Computed values

Q: What does r2SCAN+rVV10 give for a (101)-oriented surface of Ga4Cr2Sc in I4/mmm (3.9 Å thick) (remark: doubtful: it includes the strain energy of another functional's geometry)?
A: The surface energy γ is 1.5 J m-2.

Task: estimate the HSE06 result for a (100)-oriented surface of FeYF6 in C2/m (13.1 Å thick).
Answer: maximum spin magnetic moment on a single atom 4.359 Bohr magnetons

Q: What does PBEsol+DMFT give for a Co atom occupying a Pt lattice site in AlPtMnTi in F-43m (1 of 8 replaced)?
A: The maximum long-time d-shell magnetic moment in the paramagnetic phase is 2.268 Bohr magnetons and the largest instantaneous d-electron local moment is 2.732 Bohr magnetons.

Q: What does r2SCAN give for Ag3Sr2BaO6 in C2/m?
A: The transverse elastic wave velocity in the polycrystal is 2.810 km s⁻¹ and the elastic-constant Debye temperature TD is 374.1 K.

Task: estimate the r2SCAN result for Hf2SiGe in P4/mmm.
Answer: atomic volume 19 Å³/atom

Task: estimate the MS-PBEl result for a (0001)-oriented surface of Ga2Ag3 in R-3 (10.7 Å thick) (remark: doubtful: it includes the strain energy of another functional's geometry).
Answer: surface energy γ 0.5 J m-2

Q: What does r2SCAN give for CuPtLa2Ge4 in C2?
A: The a-axis lattice constant is 4.412 Å, the b is 17.23 Å and the cell length c is 4.354 Å.

Task: estimate the PBEsol result for the neutral Au self-interstitial in AuScO3 in Cmmm (30-atom simulation cell, with respect to the elemental phases).
Answer: E_form 3.6 eV

Task: estimate the CHGNet 0.3.0 (machine-learned potential) result for the (11-20) surface of RbCeSe2 in R-3m (4.3 Å film).
Answer: surface energy γ 0.3 J m-2

Task: estimate the HSE06 result for a (110)-oriented surface of InNb5 in P4/mmm (9.6 Å thick) (remark: doubtful: it includes the strain energy of another functional's geometry).
Answer: surface energy γ 2.1 J m-2

Task: estimate the DD-RSH-CAM result for scandium aluminate perovskite.
Answer: computed energy band gap 8.5 eV

Q: What does PBEsol give for a (100)-oriented film of NiCoBaP2 (approximately 8 Å thick, with Eu on the outermost Ba sites)?
A: The net magnetic moment μ is 0.7 μB/atom.

Q: What does WC give for a neutral N vacancy (site 4 of 6) in K2CdN12 in C2/m (45-atom cell)?
A: The total spin moment per cell is 1 Bohr magnetons and the maximum spin magnetic moment on a single atom is 0.337 Bohr magnetons.

Task: estimate the PET-MAD-S 1.6 (machine-learned potential) result for a neutral Te-on-Ge antisite defect (site 2 of 3) in Ge3Sb2Se2Te4 in Cm (33-atom simulation cell, with respect to the elemental phases) (remark: doubtful: it includes the strain energy of another functional's geometry).
Answer: E_form 0.8 eV

Q: What does r2SCAN give for CoRuSc4 in I422?
A: The density of states N(E) averaged over approximately EF ± 0.4 eV is 0.935 states/eV per atom.

Q: What does r2SCAN give for AuScY2 in Imm2?
A: The atomic volume is 26 Å³/atom.

Q: What does HSE06 give for a (0001)-oriented surface of Al2ScSi2 in P-3m1 (18.5 Å thick)?
A: The computed energy band gap is 0.0 eV.

Q: What does r2SCAN give for a neutral K monovacancy (site 1 of 2) in PbTa2K3O9 in P-3m1 (cell size N_atoms = 30)?
A: The average outward displacement of the defect's nearest neighbors is 0.020 Å and the greatest distance moved by any host atom is 0.052 Å.

Task: estimate the v2-sregTM result for Ca5Si2Bi in Fmmm.
Answer: density of states N(E) averaged over approximately EF ± 0.4 eV 0.323 states/eV per atom

Task: estimate the HSE06 result for a neutral Hg-on-Pd antisite defect (11-fold site) in HgPd5As in P4/mmm (28-atom simulation cell, with respect to the elemental phases) (remark: doubtful: it includes the strain energy of another functional's geometry).
Answer: E_form 0.8 eV

Q: What does PET-MAD-S 1.6+D3(BJ) (machine-learned potential) give for the neutral Se self-interstitial in Hf2Se3 in P2_1/m (Se-rich limit, 30-atom supercell)?
A: The E_form is 1.9 eV.

Q: What does r2SCAN give for a Co atom occupying a Cu lattice site (site 1 of 2) in Y-124 in Cmmm (12.5% Co doping) (remark: doubtful)?
A: The total spin moment per cell is 3.008 Bohr magnetons.

Task: estimate the r2SCAN+D3(BJ)-ATM result for a Ti atom occupying a Ca lattice site in Bi2Ca3Sb in P6_3/mcm (8.33% Ti doping).
Answer: computed HOMO-LUMO energy gap ΔEHL 0.000 eV

Q: What does SOGGA give for a Cd atom occupying an Ag lattice site in chalcopyrite silver aluminum diselenide (1 of 10 replaced)?
A: The substitution energy E_sub is 0.7 eV.

Task: estimate the r2SCAN result for a Cu atom occupying a Pt lattice site in NiPtIr2La6 in R3 (1 of 4 replaced).
Answer: density of states N(E) averaged over approximately EF ± 0.4 eV 0.759 states/eV per atom

Q: What does PBEsol give for a (010)-oriented surface of BiAg5Te6 in C2/m (6.2 Å thick)?
A: The surface energy γ is 0.5 J m-2.

Q: What does HSE06 give for a (100)-oriented surface of CdBeSe2 in Pmn2_1 (9.7 Å thick)?
A: The computed energy band gap is 3.0 eV.

Task: estimate the r2SCAN result for the neutral O self-interstitial in WV6O12 in R-3 (cell size N_atoms = 38).
Answer: greatest distance moved by any host atom 0.420 Å

Q: What does PET-OMAD-S (machine-learned potential) give for Sc5SeS5 in C2/m?
A: The ΔHf is -2.0 eV per atom.

Task: estimate the LDA result for V2NbS6 in P-31m.
Answer: density of states N(E) averaged over approximately EF ± 0.4 eV 0.709 states/eV per atom, spin polarization near the Fermi level 8.84 % and maximum spin magnetic moment on a single atom 0.426 Bohr magnetons

Q: What does HISS give for Sr substituting for Cs in Cs2Li2HfSe4 in C222 (1 in 8)?
A: The computed widest band gap in the vicinity of the Fermi level is 3.244 eV, the total spin moment per cell is 1 Bohr magnetons and the maximum spin magnetic moment on a single atom is 0.166 Bohr magnetons.

Task: estimate the r2SCAN result for a (001)-oriented surface of NiNbB2 in Pnma (12.2 Å thick).
Answer: density of states N(E) averaged over approximately EF ± 0.2 eV 0.503 states/eV per atom